PdTa2S6 (C2/m, no. 12) | GGA-PBEsol | total magnetic moment per atom: 0.0 Bohr magnetons per atom
MnVO4 (P21/c, no. 14) | r2SCAN+U | total magnetic moment per atom: 0.7 Bohr magnetons per atom
HfInB (P-6m2, no. 187) | r²SCAN | total magnetic moment per atom: 0.0 Bohr magnetons per atom
lithium metaarsenate (R3c, no. 161) | r²SCAN | total magnetic moment per atom: 0.0 Bohr magnetons per atom